Calculated properties

1. hexagonal RbBrCl2 in P63/mmc, neutral Br vacancy, 32-atom cell: HSE theoretical widest gap in the density of states around EF 2.681 eV, theoretical HOMO-LUMO gap 1.007 eV, net spin magnetic moment per cell 1 μ_B, largest local spin magnetic moment μ_spin 0.436 μ_B